First-principles data

* surface reaction CCHC(C)CHC_ads → CCHCCHC_ads + C_ads over Ru(101̄1): rev-vdW-DF2 (remark: not checked against measurements) reaction energy E_rxn, non-interacting separate adsorbates -0.12 eV
* clean (110) facet of Mo, reaction Hf(NMe2)4 → C8H23HfN4* + H* (by C-H scission; Hf(NMe2)4 = tetrakis(dimethylamido)hafnium) at a full inhibitor layer of pyridine (bound by pyridine → C5H4N* + ½ H2; 4.6 per nm²), 1.54 nm² surface unit cell: r2SCAN+rVV10 (remark: not checked against measurements; a product has no bond to the surface, and might desorb) reaction energy with the products still adsorbed, referenced to the separated reactants 0.15 eV